clean (111) surface of platinum, surface Pt atom (bonded to 9 Pt, and to C and Co of the adsorbate; 0.3 Å above the adsorbate-free surface's top heavy atom) beside the adsorbed product of the step CoCp(CO)2 → Co(C5H5)(CO)* + CO*, coverage 0.94 per nm²; r2SCAN+rVV10 (remark: not fully relaxed in its magnetic state; the product may have lower forms); shortest Pt-Pt bond distance: 2.79 Å; maximum Pt–Pt bond length: 2.97 Å; bond length between surface Pt and adsorbate C: 2.02 Å; bond length between surface Pt and adsorbate Co: 2.64 Å